First-principles data

Formula, Symmetry, System, Theory, Remark, Result
Ga2TeSe, R3m, -2.25% biaxial strain in the (0001) plane, PBE+D3(BJ), without LO-TO splitting, highest zone-center phonon frequency 296 cm-1
rhombohedral InBSb2, "R3m, rhombohedral", -, PW91, -, density of states within about 0.2 eV of the Fermi level 0.173 states/eV per atom; mean Fermi velocity 4.229 10⁵ m/s